DFT results

Task: estimate the r2SCAN result for Ba3Sr9Al4O16F4 [P422].
Answer: electronic contribution to the dielectric constant 3.28, ionic contribution to the dielectric constant 11.4, real part of the refractive index 1.81, Δn 0.019, R (below Eg) 0.083 and electronic polarizability volume 54.3 Å³ per formula unit